{"compound": "amorphous InGaZnO4 (a-InGaZnO4)", "system": "O atom (bonded to 2 In and 1 Ga; 2.43 Å from the defect) at interstitial H (charge -1; as a hydroxyl; nearest metals Ga at 2.5 Å, In at 2.6 Å, Zn at 2.8 Å, Zn at 2.9 Å and In at 3.1 Å)", "method": "LAK on r2SCAN geometries", "remark": "such values missed their lab check; a learned potential made the glass; it may ionize in a larger cell; metals trap two of the electrons, and in HSE06 such forms are almost never as stable as charge +1", "oxygen-17 quadrupolar coupling C_Q [MHz]": 3.09}